Computed values

GGA-PBE run on PtSeTe in P3m1, trigonal, neutral interstitial Pt (Pt_i), 27-atom host supercell, chemical potentials taken from the elemental phases (remark: doubtful: it includes the strain energy of another functional's geometry) finished: E_form = 2.16 eV
GGA-PBEsol run on Hf8N5 in P-4m2, tetragonal, neutral interstitial O (O_i), Hf-rich limit, 26-atom supercell finished: E_form = -4.76 eV
DFT-LDA run on TiTaSi4 in F222, orthorhombic, neutral Ti vacancy (VTi), 36-atom host supercell, chemical potentials taken from the elemental phases (remark: doubtful: it includes the strain energy of another functional's geometry) finished: E_form = 4.07 eV
vdW-DF-C09 run on rucklidgeite (PbBi2Te4) in R-3m, rhombohedral, neutral interstitial Cu (Cu_i), 28-atom host supercell, chemical potentials taken from the elemental phases (remark: doubtful: it includes the strain energy of another functional's geometry) finished: E_form = 1.30 eV
SCAN run on zirconium(III) nitride in P63/mmc, hexagonal, neutral N vacancy (VN), N-rich limit, 36-atom supercell (remark: doubtful: it includes the strain energy of another functional's geometry) finished: E_form = 3.77 eV
GGA-PBE run on Al4PAs3 in Pmm2, neutral P-on-Al antisite (next to 4 As), 32-atom cell, from the pure elements finished: E_form = 2.63 eV
PBE+D3(BJ) run on WMoS4 in R3m, rhombohedral, neutral W vacancy (VW), 24-atom host supercell, chemical potentials taken from the elemental phases finished: E_form = 6.41 eV
PET-OMat-S+D3(BJ) (machine-learned potential) run on zinc-blende gallium monophosphide, neutral interstitial P (P_i), Ga-rich limit, 32-atom supercell finished: E_form = 4.33 eV